Task: estimate the r2SCAN result for a sheet of MgCl2 (+1% biaxial strain in its plane).
Answer: ionization potential 8.7 eV

Q: What does PET-OMat-S (machine-learned potential) give for trigonal barium disilicide (P-3m1) (+1.5% isotropic strain within the (11-20) plane)?
A: The energy relative to the unstrained cell is 2.996 meV/atom and the mean in-plane stress, positive in tension is 1.255 GPa.

Task: estimate the PBEsol result for Nb5Fe4Au (P4/mmm) (remark: doubtful).
Answer: magnetic moment 0.4 μB/atom

Task: estimate the HSE06 result for La4NiPdN4 (Cmmm) ((001) plane strained biaxially by +3.6%, remaining dimensions unchanged) (remark: doubtful: the average over energy may be far from the value at the Fermi level itself, and can even change the other way).
Answer: density of states within about 0.2 eV of the Fermi level 0.041 states/eV per atom